Computed values

| crystal | symmetry | theory | result |
|---|---|---|---|
| DyBiBr6 | C2 | r2SCAN+rVV10 | avg. Bader charge (Dy) 2.02 e; avg. Bader charge (Bi) 1.52 e; avg. Bader charge (Br) -0.59 e |
| orthorhombic Sr2Zn3Ge | Pmm2, no. 25 | DFT-r2SCAN | atomic volume 25.0 A^3/atom |
| monoclinic Cu2HfTeSeS | C2/m, no. 12 | DFT-r2SCAN | avg. Bader vol. (Cu) 14.1 Å^3; avg. Bader vol. (Hf) 13.7 Å^3; avg. Bader vol. (Te) 32.7 Å^3; avg. Bader vol. (Se) 33.4 Å^3; avg. Bader vol. (S) 28.0 Å^3 |
| hexagonal Ti6CrSn2 | P-62m, no. 189 | DFT-r2SCAN | avg. spin mag. moment per Cr integration sphere 2.07 Bohr magnetons |
| monoclinic ScBr4 | C2/m, no. 12 | r2SCAN+rVV10 | principal component of the electric field gradient at the scandium site -0.151 ×10²¹ V/m²; asymmetry parameter of the electric field gradient at Sc 0.91; absolute value of eQV_zz/h at the scandium nucleus 0.802 MHz; highest Sc NQR frequency 0.156 MHz |
| tetragonal KInBrCl | P4mm, no. 99 | r2SCAN+rVV10 | avg. Bader vol. (K) 22.6 Å^3; avg. Bader vol. (In) 31.7 Å^3; avg. Bader vol. (Br) 39.3 Å^3; avg. Bader vol. (Cl) 38.2 Å^3 |
| trigonal MgIrF6 | P312, no. 149 | DFT-r2SCAN | principal component of the electric field gradient at the magnesium site -0.37 ×10²¹ V/m²; asymmetry parameter of the electric field gradient at Mg 0.00; absolute value of eQV_zz/h at the magnesium nucleus 1.78 MHz; highest Mg NQR frequency 0.534 MHz; principal component of the electric field gradient at the fluorine site 17.5 ×10²¹ V/m²; asymmetry parameter of the electric field gradient at F 0.15 |
| SbPoBr | P3m1 | r2SCAN+rVV10 shifted to the HSE06 gap | n_⊥c (λ = 589 nm) 5.07; real part of the refractive index for E ∥ c at 589 nm 4.19 |
| Ba2BiTaO6 | R-3 | DFT-r2SCAN | Ta 5d PDOS per atom integrated over occupied states 2.4; Ta 5d-band center vs. VBM (occupied states) -4.37 eV; O 2p PDOS per atom integrated over occupied states 5.1; O 2p-band center vs. VBM (occupied states) -2.94 eV |
| monoclinic La3SnO3 | C2/m, no. 12 | DFT-r2SCAN | atomic volume 22.6 A^3/atom |
| C17H15ClCuN2O2 | P-1 | r2SCAN+rVV10 | C 2p PDOS per atom integrated over occupied states 2.6; C 2p-band center vs. VBM (occupied states) -5.56 eV; O 2p PDOS per atom integrated over occupied states 4.7; O 2p-band center vs. VBM (occupied states) -4.56 eV; Cl 3p PDOS per atom integrated over occupied states 5.7; Cl 3p-band center vs. VBM (occupied states) -1.30 eV |
| monoclinic Ca3RhGa3 | C2/m, no. 12 | DFT-r2SCAN | interband ε_2 at 3 eV 6.5; interband ε_2 at 5 eV 5.1 |
| tetragonal MgFeGa | P4/nmm, no. 129 | DFT-r2SCAN | magnetic polarization J 0.54 T; degree of spin polarisation at the Fermi energy -27 % |
| cubic Mn4Ir7Ge6 | Im-3m, no. 229 | DFT-r2SCAN | bare Drude plasma energy 2.64 eV; energy of the lowest-lying plasmon 21.96 eV; total solar absorptance of an opaque surface 51 %; daylight transmittance of a 10 nm film 20 %; average interband contribution to Im(ε) in the 800–2500 nm range 20 |
| Sc4CoNi2Cu | R-3m | DFT-r2SCAN | d(log moment)/d(log volume) 2.41; bulk modulus B 104 GPa |
| triclinic Sr6MnIn(BO3)6 | P-1, no. 2 | r2SCAN+U | absolute value of eQV_zz/h at the indium nucleus 73.9 MHz; highest In NQR frequency 11.4 MHz |
| monoclinic La5Co4 | C2/m, no. 12 | DFT-r2SCAN | C11 38.4 GPa; C12 22.9 GPa; C13 17.7 GPa; C22 66.4 GPa; C23 22.1 GPa; C33 57.7 GPa |
| HfZrSi2 | Pmc21 | DFT-r2SCAN | absorption cross section per particle volume (C_abs/V) for a small sphere immersed in water, 400 to 700 nm 14 μm²/μm³; absorption cross section per particle volume (C_abs/V) for a small sphere immersed in water, 700 to 1350 nm 4.8 μm²/μm³ |
| tetragonal PrNi2Sb2 | I4/mmm, no. 139 | DFT-r2SCAN | Sb 5p PDOS per atom integrated over occupied states 3.6; mean energy of the filled antimony 5p states measured from the Fermi level -4.13 eV |
| rhombohedral SrIr | R-3m, no. 166 | r2SCAN+rVV10 | DOS at the Fermi level 0.73 per eV per atom |
| orthorhombic Y2AgAl3 | Fmmm, no. 69 | DFT-r2SCAN | bare Drude plasma energy 3.78 eV; minimum Drude plasma frequency over polarization directions 3.56 eV; energy of the lowest-lying plasmon 13.39 eV; localized surface plasmon resonance quality factor −ε_1/ε_2 at 633 nm 0.22; total solar absorptance of an opaque surface 45 %; daylight transmittance of a 10 nm film 39 % |
| tetragonal Sr2Rh6As5 | I4/mmm, no. 139 | DFT-r2SCAN | Sr 4d partial density of states at the Fermi level per eV per Sr atom 0.32; Rh 4d partial density of states at the Fermi level per eV per Rh atom 0.48; As 4s partial density of states at the Fermi level per eV per As atom 0.051; As 4p partial density of states at the Fermi level per eV per As atom 0.31 |
| monoclinic La8Ir4Ag | C2/m, no. 12 | DFT-r2SCAN | La 5d PDOS per atom integrated over occupied states 2.1; mean energy of the filled lanthanum 5d states measured from the Fermi level -2.17 eV; La 4f PDOS per atom integrated over occupied states 0.2; mean energy of the filled lanthanum 4f states measured from the Fermi level -2.34 eV; Ir 5d PDOS per atom integrated over occupied states 8.0; mean energy of the filled iridium 5d states measured from the Fermi level -2.76 eV |
| Sc2ZrIn | P4/mmm | DFT-r2SCAN | Sc local moment 0.46 Bohr magnetons; Zr local moment 0.83 Bohr magnetons; In local moment -0.07 Bohr magnetons |
| tetragonal CaCu4Si3 | P4/mmm, no. 123 | DFT-r2SCAN | spectral width of the hyperbolic regime 0.00 eV; average interband contribution to Im(ε) in the 800–2500 nm range 27 |
| Pb2(BO3)F | P63/m | DFT-r2SCAN | in-plane (ab) electron effective mass 1.1 m0; m_e* along c 0.42 m0 |
| CuSO4 | P-42c | DFT-r2SCAN | net magnetization 0.00 μB per atom |
| hexagonal Zr6CoSi2 | P-62m, no. 189 | DFT-r2SCAN | formation energy -0.55 eV per atom |
| trigonal Cs2EuF6 | P-3m1, no. 164 | DFT-r2SCAN | avg. Bader charge (Cs) 0.94 e; avg. Bader charge (Eu) 2.42 e; avg. Bader charge (F) -0.72 e |
| cubic NaMgHgSb | F-43m, no. 216 | r2SCAN shifted to the HSE06 gap | coefficient of direct absorption for 589 nm light 110 per μm; ideal solar cell efficiency for a 0.5 μm thick absorber with direct absorption only 13.4 % |
| tetragonal Ta4FeGe3 | I4/mcm, no. 140 | DFT-r2SCAN | net magnetization 0.35 μB per atom |
| triclinic C20H24N2O10 | P-1, no. 2 | r2SCAN+rVV10 | electron effective mass m_n* (density of states) 3.5 m0; N_C (300 K) 1.6e+20 per cm³; energy difference between the first and second conduction bands 0.98 eV; hole effective mass 2.3 m0; hole DOS mass m_dh 4.7 m0; VB effective density of states at 300 K 2.6e+20 per cm³ |